Computed values

* Li₂AuP [P-3m1, No. 164], neutral Au_P defect, biaxially strained by +1.2% in the (0001) plane (ordered-cell indices), supercell of 72 atoms, chemical potentials of the pure elements: RPBE+D3 (remark: doubtful: it includes the strain energy of another functional's geometry) defect formation energy 1.5 eV